[DFT (LDA)] SnPtS2Se2 (No. 156), N_S (next to 3 Pt), 1 in 8 (remark: doubtful: the moment doesn't fit the electron count, so bands are partly filled on this k-mesh): net spin magnetization integrated over the cell = 0.888 μB, maximum site-projected spin moment = 0.599 μB
[MS2] BaCu2As2 (No. 139): calculated bandgap energy = 0.00 eV
[DFT (r2SCAN)] Pb3SSeTe (No. 156), (11-20) face, 6.6 Å film: ionization energy = 4.78 eV
[PBE+D3(BJ)] SnPtS3Se (No. 6), sheet, 1 layer: calculated lowest direct bandgap = 1.615 eV
[DFT (PBE)] Y2In (No. 194), (11-20) face, 5.3 Å film (remark: doubtful: it includes the strain energy of another functional's geometry): surface energy σ = 0.88 J/m2
[PET-MAD-S 1.6 (machine-learned potential)] CdIn6As4Sb3 (No. 1), close pair: E(pair) − E(isolated defects) = 0.205 eV
[DFT (LDA)] WMo3STe7 (No. 6), As_S, 1 in 4: density of states N(E) averaged over approximately EF ± 0.4 eV = 0.345 states/eV per atom
[revPBE] CdHg2Se3 (No. 156), neutral V_Hg (site 1 of 2), 24-atom cell (remark: doubtful): net spin magnetization integrated over the cell = 0.033 μB
[DFT (r2SCAN)] ordered Ga0.8Al0.2As (No. 8): mh* (harmonic average over directions) = 0.143 m₀
[PET-MAD-S 1.6 (machine-learned potential)] ordered CdSe0.2Te0.8 (No. 8): mean atomic volume = 33.9 Å³/atom
[PET-MAD-S 1.6 (machine-learned potential)] ordered Si0.5Ge0.5 (No. 1), P_Ge (site 6 of 6), 1 in 24: substitution energy = 0.10 eV
[SevenNet-0 (machine-learned potential)] LaLuY2O6 (No. 156): B0 = 132 GPa